a free-standing (100) film of 6 cation layers cut from polar orthorhombic (Pca21) ZrO2, polar axis c, with 1 × (O replaced by NH) on each face per 26 Å² cell / one-shot HSE06 on r2SCAN+rVV10 orbitals and geometries (remark: not checked against measurements; sensitive to the arrangement of H) / shift in bulk-based ionization potential from the bare-slab value (averaged over both surfaces) -1.02 eV
free-standing HfO2 slab (parent phase: polar orthorhombic Pca21, orientation: (011), cation layers: 8), polar axis c, at -3% biaxial strain, with 1 × (OH⁻ added on the positive face and H⁺ added on the negative face) per 35 Å² cell / one-shot HSE06 on r2SCAN+rVV10 orbitals and geometries (remark: not checked against measurements; it may have no barrier to the lower form; sensitive to the arrangement of H; only metastable) / shift in bulk-based ionization potential from the bare-slab value (averaged over both surfaces) -0.51 eV
free-standing Hf0.5Zr0.5O2 slab (parent phase: polar orthorhombic Pca21, orientation: (100), cation layers: 6), polar axis c, Hf and Zr in alternate planes, with 2 H2O taken up on each face per 26 Å² cell / one-shot HSE06 on r2SCAN+rVV10 orbitals and geometries (remark: not checked against measurements; sensitive to the arrangement of H) / shift in bulk-based ionization potential from the bare-slab value (averaged over both surfaces) -1.85 eV